First-principles data

- TiN in Fm3̄m, Ti-site Au (Au_Ti), Δμ_i ≤ 0 and vacancy E_f ≥ 0 as the only bounds on the rich limits, no limits from other compounds: DFT (r2SCAN) (remark: not checked against measurements) solution energy of Au under Ti-rich conditions, relative to bulk Au 7.57 eV, solution energy of Au under N-rich conditions, relative to bulk Au 5.35 eV
- AlN (amorphous), one Kr atom, energetically preferred site in one glass model, centered 0.85 Å from the nearest atom of the unperturbed network, closest approach Kr–Al at 2.40 Å: r2SCAN on r2SCAN+rVV10 geometries (remark: not checked against measurements; a learned potential made the glass; bonds of the glass change) insertion energy (from the gas phase, negative when bound) 4.64 eV
- TaC in Fm3̄m, F at an interstitial site (Fᵢ), lowest-energy site, F kicks out C and occupies its site, F coordinated by 6 Ta and 4 C, host C displaced off-lattice, F referenced to gas-phase F₂: DFT (r2SCAN) (remark: not checked against measurements) E_sol (no ZPE) 2.57 eV, zero-point-corrected energy of solution ΔE_sol 2.59 eV
- amorphous SiO₂ network averaging 1/6 OH group per Si atom (model stoichiometry Si₃₆O₇₅H₆), one HCl molecule, energetically preferred site in one glass model, centered 2.49 Å from the nearest atom of the unperturbed network, closest approach H–O at 1.69 Å: r2SCAN+rVV10 (remark: not checked against measurements; the glass is a bond-switching model) insertion energy (from the gas phase, negative when bound) -0.52 eV, ΔZPE of dissolution 0.06 eV
- NbN in P6̄m2, N-site Co (Co_N), Δμ_i ≤ 0 and vacancy E_f ≥ 0 as the only bounds on the rich limits, no limits from other compounds: RPBE on r2SCAN geometries (remark: not checked against measurements) solution energy of Co under Nb-rich conditions, relative to bulk Co 4.78 eV, solution energy of Co under N-rich conditions, relative to bulk Co 6.69 eV
- amorphous SiOₓ with x = 1.75 (modelled as Si40O70), one H2 molecule, at one cell's lowest site, centred 3.14 Å from the nearest atom of the undisturbed glass, closest contact H to O 2.94 Å: r2SCAN+rVV10 (remark: not checked against measurements; the glass is a bond-switching model) insertion energy (from the gas phase, negative when bound) -0.14 eV, ΔZPE of dissolution 0.05 eV
- Mo in Im3̄m, bound vacancy–helium pair, 14-fold Mo-coordinated He, vacancy E_f included, He chemical potential set by He gas: DFT (r2SCAN) (remark: not checked against measurements) E_sol (no ZPE) 4.80 eV, zero-point-corrected energy of solution ΔE_sol 4.87 eV
- extra Bi atom in OSG (SiCOH) with a methyl group on every Si, charge state q = +2, electron chemical potential at midgap, average over the cells' most stable sites: PBEsol on r2SCAN geometries (remark: not checked against measurements; the glass is a bond-switching model) solution energy relative to bulk Bi 5.38 eV, solution energy with a gas-phase Bi atom as reference 2.48 eV
- densified form of amorphous SiO₂, one triplet O2 molecule, lowest-energy site in one cell, centered 2.57 Å from the nearest atom of the pristine glass, shortest O–O contact 2.79 Å: r2SCAN on r2SCAN+rVV10 geometries (remark: not checked against measurements; the glass is a bond-switching model; the search can miss sites where the gas takes an electron or reacts) insertion energy (from the gas phase, negative when bound) 0.13 eV
- Ta in Im3̄m, bound vacancy–oxygen pair, O coordinated by 5 Ta, vacancy formation energy included, O from H₂O releasing H₂: PBEsol on rescaled r2SCAN geometries (remark: not checked against measurements) E_sol (no ZPE) 1.00 eV, E_sol incl. r2SCAN ZPE 0.78 eV
- an extra Ca atom in hydrogenated amorphous carbon (a-C:H) with 36% H, charge +1, Fermi level at mid-gap, mean over cells' lowest sites: PBEsol on r2SCAN geometries (remark: not checked against measurements; the glass is a bond-switching model; the glass settled further in some cells; charge or spin leaves the guest in some cells) solution energy relative to bulk Ca 0.31 eV, solution energy with a gas-phase Ca atom as reference -1.80 eV
- Au interstitial in a-As₂Se₃, charge state q = +3, electron chemical potential at midgap, average over the cells' most stable sites: PBEsol on r2SCAN geometries (remark: not checked against measurements; a learned potential made the glass; the guest binds to a flaw of the glass in some cells) solution energy relative to bulk Au 1.78 eV, solution energy with a gas-phase Au atom as reference -1.95 eV
- Ta₂N in P3̄1m, H at an interstitial site (Hᵢ), lowest-energy site, H referenced to gas-phase H₂: RPBE on rescaled r2SCAN geometries (remark: not checked against measurements) E_sol (no ZPE) 0.43 eV, E_sol incl. r2SCAN ZPE 0.43 eV
- NiSi in Pnma, P at an interstitial site (Pᵢ), most stable site, P takes a site of Ni and pushes that atom out, P next to 3 Ni and 4 Si, host Ni displaced off the lattice sites, P taken from P2 gas: RPBE on rescaled r2SCAN geometries (remark: not checked against measurements) E_sol (no ZPE) 1.87 eV, E_sol incl. r2SCAN ZPE 1.91 eV
- Ir interstitial in a-Ru₅₀Ta₅₀, geometry-optimized from the largest cavities, site average: PBEsol on r2SCAN geometries (remark: not checked against measurements; a learned potential made the glass) solution energy relative to bulk Ir -0.15 eV, formation energy of the saddle-point configuration of the lowest-barrier hop, with μ_Ir = E(bulk Ir) 0.88 eV
- single Mo impurity atom in glassy SiO₂ with 1 OH group to 6 Si, in the 0 charge state, mean over the most stable site of each cell: PBEsol on r2SCAN geometries (remark: not checked against measurements; the glass is a bond-switching model) solution energy relative to bulk Mo 3.59 eV, solution energy with a gas-phase Mo atom as reference -3.53 eV
- an extra Ir atom in hydrogenated amorphous silicon nitride (SiN:H) with 20% H, charge +1, Fermi level at mid-gap, mean over cells' lowest sites: HSE06 on r2SCAN geometries (remark: not checked against measurements; the glass is a bond-switching model; the glass settled further in some cells) solution energy with a gas-phase Ir atom as reference -4.77 eV
- Mo interstitial in a-Si₄O₅N₂, charge state q = +3, electron chemical potential at midgap, average over the cells' most stable sites: r2SCAN+rVV10 on r2SCAN geometries (remark: not checked against measurements; a learned potential made the glass) solution energy relative to bulk Mo 6.88 eV, solution energy with a gas-phase Mo atom as reference 0.89 eV
- Ti₂AlN in P6₃/mmc, Ti-site Si (Si_Ti): optB86b-vdW on r2SCAN geometries (remark: not checked against measurements) solution energy of Si relative to bulk Si and bulk Ti 3.65 eV
- Al₃Sc in Pm3̄m, one Cl atom captured by the Al monovacancy, Cl adjacent to 8 Al and 4 Sc, including the cost of creating the Al vacancy, relative to gas-phase Cl₂ and pure aluminum: PBEsol on rescaled r2SCAN geometries (remark: not checked against measurements) E_sol (no ZPE) 1.23 eV, E_sol incl. r2SCAN ZPE 1.23 eV
- NiAl in Pm3̄m, Al-site Ru (Ru_Al), Δμ_i ≤ 0 and vacancy E_f ≥ 0 as the only bounds on the rich limits, no limits from other compounds: optB86b-vdW on r2SCAN geometries (remark: not checked against measurements) solution energy of Ru under Ni-rich conditions, relative to bulk Ru 0.78 eV, solution energy of Ru under Al-rich conditions, relative to bulk Ru 1.84 eV
- organosilicate glass (SiCOH) with CH3/Si = 2/3 (Si₂₇C₁₈O₄₅H₅₄ model), one Xe atom, energetically preferred site in one glass model, centered 2.69 Å from the nearest atom of the unperturbed network, closest approach Xe–H at 2.98 Å: PBE0-D3(BJ) on r2SCAN+rVV10 geometries (remark: not checked against measurements; the glass is a bond-switching model) insertion energy (from the gas phase, negative when bound) -0.22 eV
- interstitial Li atom in amorphous hydrogenated silicon nitride, a-SiN:H, containing 20 at.% H, charge state q = +1, electron chemical potential at midgap, average over the cells' most stable sites: PBEsol on r2SCAN geometries (remark: not checked against measurements; the glass is a bond-switching model; the glass settled further in some cells) solution energy relative to bulk Li -1.19 eV, solution energy with a gas-phase Li atom as reference -2.87 eV
- AuAl2 in Fm-3m, interstitial C, most stable site, C next to 4 Al and 1 Au, C taken from CH4 with release of H2: r2SCAN+rVV10 on rescaled r2SCAN geometries (remark: not checked against measurements) E_sol (no ZPE) 4.43 eV, E_sol incl. r2SCAN ZPE 3.86 eV
- Ni interstitial in a-Al₂O₃, charge state q = +2, electron chemical potential at midgap, average over the cells' most stable sites: HSE06 on r2SCAN geometries (remark: not checked against measurements; a learned potential made the glass; the glass settled further in some cells) solution energy with a gas-phase Ni atom as reference -2.94 eV
- an extra Cs atom in organosilicate glass (SiCOH) with two methyl groups to three Si, charge +1, Fermi level at mid-gap, mean over cells' lowest sites: DFT (r2SCAN) (remark: not checked against measurements; the glass is a bond-switching model) solution energy relative to bulk Cs -2.17 eV, solution energy with a gas-phase Cs atom as reference -2.84 eV
- amorphous organosilicate dielectric (SiCOH) averaging 0.33 methyl groups per silicon atom (simulated as Si₃₀C₁₀O₅₅H₃₀), one Cl2 molecule, energetically preferred site in one glass model, centered 2.6 Å from the nearest atom of the unperturbed network, closest approach Cl–H at 2.91 Å: PBE0-D3(BJ) on r2SCAN+rVV10 geometries (remark: not checked against measurements; the glass is a bond-switching model) insertion energy (from the gas phase, negative when bound) -0.49 eV
- an extra Al atom in amorphous CaMgSi2O6, charge +1, Fermi level at mid-gap, mean over cells' lowest sites: DFT (r2SCAN) (remark: not checked against measurements; a learned potential made the glass) solution energy relative to bulk Al -1.06 eV, solution energy with a gas-phase Al atom as reference -4.65 eV
- interstitial Ga in a-C:H (36 at.% H), charge state q = +1, electron chemical potential at midgap, average over the cells' most stable sites: PBEsol on r2SCAN geometries (remark: not checked against measurements; the glass is a bond-switching model; the glass settled further in some cells) solution energy relative to bulk Ga 2.48 eV, solution energy with a gas-phase Ga atom as reference -0.58 eV
- interstitial Rh impurity in hydrogenated silicon carbonitride dielectric (amorphous SiCN:H, [H] = 39 at.%), charge state q = -1, electron chemical potential at midgap, average over the cells' most stable sites: HSE06 on r2SCAN geometries (remark: not checked against measurements; the glass is a bond-switching model) solution energy with a gas-phase Rh atom as reference -2.91 eV
- Mo2C in Pbcn, Ru on Mo's site: RPBE on r2SCAN geometries (remark: not checked against measurements) solution energy of Ru relative to bulk Ru and bulk Mo 0.82 eV
- ZrSiO₄ (amorphous), one He atom, energetically preferred site in one glass model, centered 2.86 Å from the nearest atom of the unperturbed network, closest approach He–O at 2.87 Å: r2SCAN on r2SCAN+rVV10 geometries (remark: not checked against measurements; a learned potential made the glass) insertion energy (from the gas phase, negative when bound) 0.01 eV